DFT results

cubic NaCl(110)/monoclinic Ga2Se3(010) stack | r²SCAN+rVV10 with HSE06 band edges | valence offset (film less substrate): -2.69 eV | conduction offset (film less substrate): 1.94 eV
cubic KMgF3(100)/orthorhombic Sr2Nb2O7(010) stack, coincidence cell 2 | r²SCAN+rVV10 with HSE06 band edges | valence offset (film less substrate): -1.71 eV | conduction offset (film less substrate): 4.03 eV
F-43m InSb(100) on P-4m2 HgCdTe2(001) [zincblende (100)] | r²SCAN+rVV10 with HSE06 band edges | valence offset (film less substrate): 0.513 eV | conduction offset (film less substrate): 0.169 eV
Fm-3m LiCl(100) on Pm-3m SrZrO3(100) | r²SCAN+rVV10 with HSE06 band edges | valence offset (film less substrate): -0.629 eV | conduction offset (film less substrate): 2.42 eV
cubic ZnSe(110)/orthorhombic NdGaO3(001) stack | r²SCAN+rVV10 with HSE06 band edges (remark: 4f levels left out) | valence offset (film less substrate): 2.37 eV | conduction offset (film less substrate): -0.960 eV
cubic SrCl2(111)/orthorhombic YCuS2(100) stack | r²SCAN+rVV10 with HSE06 band edges | valence offset (film less substrate): -2.35 eV | conduction offset (film less substrate): 1.64 eV
cubic Na2S(111)/rhombohedral MnTiO3(0001) stack | r²SCAN+rVV10 with HSE06 band edges | valence offset (film less substrate): -0.424 eV | conduction offset (film less substrate): -0.194 eV
zinc-blende AlSb(100)/chalcopyrite CuInTe2(001) stack, coincidence cell 3 | r²SCAN+rVV10 with HSE06 band edges | valence offset (film less substrate): -0.398 eV | conduction offset (film less substrate): 0.325 eV
P63mc ZnO(10-10) on P63mc GaN(10-10) | r²SCAN+rVV10 with HSE06 band edges | valence offset (film less substrate): -0.740 eV | conduction offset (film less substrate): -1.42 eV; vs measured: the interface of GaN with ZnO: valence band offset 0.8 eV (GaN's edge is the higher, (0001) face, after Ar+ sputtering, metallic Ga clusters present), conduction band offset 0.6 eV (GaN's edge is the higher, film, sputtered ZnO, XPS/PL/UV-Vis)
xenotime TbPO4(110)/4H SiC(10-10) stack | r²SCAN+rVV10 with HSE06 band edges (remark: 4f levels left out) | valence offset (film less substrate): -3.53 eV | conduction offset (film less substrate): 1.24 eV
cubic AlP(110)/chalcopyrite CaGeN2(110) stack, coincidence cell 2 | r²SCAN+rVV10 with HSE06 band edges | valence offset (film less substrate): 1.11 eV | conduction offset (film less substrate): -0.636 eV
monoclinic LuNbO4(110)/tetragonal PtS(110) stack | r²SCAN+rVV10 with HSE06 band edges | valence offset (film less substrate): -2.67 eV | conduction offset (film less substrate): 0.971 eV
tetragonal LaOF(100)/monoclinic LaTaO4(100) stack | r²SCAN+rVV10 with HSE06 band edges | valence offset (film less substrate): 0.217 eV | conduction offset (film less substrate): 1.61 eV
monoclinic YTaO4(001)/cubic AlP(110) stack | r²SCAN+rVV10 with HSE06 band edges | valence offset (film less substrate): -3.65 eV | conduction offset (film less substrate): -0.283 eV
Fm-3m BaO(100) on Pnma CsPbBr3(010) | r²SCAN+rVV10 with HSE06 band edges | valence offset (film less substrate): -0.600 eV | conduction offset (film less substrate): 0.959 eV
cubic SrF2(110)/monoclinic As2S3(010) stack | r²SCAN+rVV10 with HSE06 band edges | valence offset (film less substrate): -2.88 eV | conduction offset (film less substrate): 3.48 eV
hexagonal PbI2(0001) [4H polytype]/tetragonal K2PdCl4(111) stack | r²SCAN+rVV10 with HSE06 band edges | valence offset (film less substrate): 0.537 eV | conduction offset (film less substrate): -0.313 eV
monoclinic Lu2SiO5(10-1)/monoclinic Y2SiO5(10-1) stack, coincidence cell 2 | r²SCAN+rVV10 with HSE06 band edges | valence offset (film less substrate): 0.200 eV | conduction offset (film less substrate): 0.156 eV
cubic Xe(100)/tetragonal Cu2HgSiTe4(001) stack | r²SCAN+rVV10 with HSE06 band edges | valence offset (film less substrate): -3.40 eV | conduction offset (film less substrate): 2.88 eV
cubic GaAs(100)/rhombohedral RbTmO2(0001) stack | r²SCAN+rVV10 with HSE06 band edges (remark: 4f levels left out) | valence offset (film less substrate): -0.413 eV | conduction offset (film less substrate): -4.22 eV
rock-salt LiI(100)/orthorhombic PtGeSe(010) stack | r²SCAN+rVV10 with HSE06 band edges | valence offset (film less substrate): -1.18 eV | conduction offset (film less substrate): 2.89 eV
cubic CdS(111)B/cubic AlAs(111)A stack, coincidence cell 3 | r²SCAN+rVV10 with HSE06 band edges | valence offset (film less substrate): -0.815 eV | conduction offset (film less substrate): -0.684 eV
rock-salt KF(100)/spinel MgIn2S4(100) stack | r²SCAN+rVV10 with HSE06 band edges | valence offset (film less substrate): -2.41 eV | conduction offset (film less substrate): 3.26 eV
tetragonal AlGaAs2(100) [zincblende (110)]/orthorhombic Al2TiO5(010) stack | r²SCAN+rVV10 with HSE06 band edges | valence offset (film less substrate): 3.58 eV | conduction offset (film less substrate): 0.610 eV